Simulation summary

formula  symmetry  functional  result  experiment
rutile-type IrO₂  -  GGA-PBE  unit cell dimension a 4.541 Å; lattice constant c 3.188 Å  a = 4.51, c = 3.15 Å (rutile)
rhombohedral Sr₂NF  No. 166  GGA-PBE  unit cell dimension a 3.789 Å; lattice constant c 18.67 Å; density ρ 4.469 g/cc; nearest-neighbor distance averaged over all atoms 2.636 Å; shortest nearest-neighbor distance 2.584 Å  -
monoclinic Hf₂ZrS₆  No. 12  PBE+D3(BJ)  unit cell dimension a 13.08 Å; b-axis lattice constant 3.610 Å; lattice constant c 8.488 Å; density ρ 5.471 g/cc; nearest-neighbor distance averaged over all atoms 2.537 Å; conventional unit-cell parameter β 104.0 °  -
triclinic Rh₂AgCu  No. 1  GGA-PBEsol  unit cell dimension a 2.719 Å; b-axis lattice constant 4.610 Å; lattice constant c 4.719 Å; density ρ 11.28 g/cc; nearest-neighbor distance averaged over all atoms 2.562 Å; average distance from Rh to its 12 nearest neighbors 2.697 Å  -